Calculated properties

At the HSE06 level, a Ga dangling bond (backed by three N) with added H near the interface of SiO2 on the polar faces of Al0.25Ga0.75N (in the Al$_{0.25}$Ga$_{0.75}$N layer, 0.5 Å from its metal-polar (0001) boundary with SiO$_2$ (interface 1)) (remark: one site in one model; a lower structure may be missing; the passivant doesn't stay bonded at the defect; the defect moves or rebonds away from this site; not checked against measurements) shows a binding energy (positive if bound) relative to interstitial H 4.8 Å into the Al0.25Ga0.75N (Fermi level at the VBM of Al0.25Ga0.75N) of 0.8 eV and a binding energy (positive if bound) relative to interstitial H 4.8 Å into the Al0.25Ga0.75N (Fermi level at mid-gap of Al0.25Ga0.75N) of 0.8 eV.